Computed values

When SiBi3O7 (C2221) is calculated with MVS, the theoretical band gap is 0.0 eV.

When AlSnS₂ (R-3m, rhombohedral) is calculated with r2SCAN, the theoretical band gap is 0.0 eV.

When HfZr₄C₄N(110) (I4/mmm, tetragonal) (7.0 Å film) is calculated with PBEsol, the theoretical band gap is 0.0 eV.

When a 2D sheet of MnTeMoO₆ (P2₁2₁2, orthorhombic) (2 layers) is calculated with PBEsol+DMFT (remark: not the ground state), the theoretical band gap is 2.6 eV.

When ordered NpAs₀.₇₅P₀.₂₅ (Im-3m, cubic) is calculated with AM05, the theoretical band gap is 0.0 eV.

When In₂GaTe₂Se(100) (I4mm, tetragonal) (4.2 Å film) is calculated with r2SCAN, the theoretical band gap is 0.0 eV.

When V₄C₂PS (P-6m2, hexagonal) is calculated with r2SCAN, the theoretical band gap is 0.0 eV.

When PtGaSi (P4/nmm, tetragonal) is calculated with HSE06, the theoretical band gap is 0.0 eV.

When Ba₂Mg₆In(100) (C2/m, monoclinic) (10.6 Å film) is calculated with HSE06, the theoretical band gap is 0.0 eV.

We ran HISS on CsLi₂BiBr₆(11-20) (R-3, rhombohedral) (6.9 Å film) and found that its theoretical band gap is 4.4 eV.

When ordered NiGe₀.₂₅Si₀.₇₅(010) (Pmn2₁, orthorhombic) (10.4 Å film) is calculated with HISS, the theoretical band gap is 0.0 eV.

We ran HSE12s on YIrSn(001) (Pnma, orthorhombic) (15.9 Å film) and found that its theoretical band gap is 0.0 eV.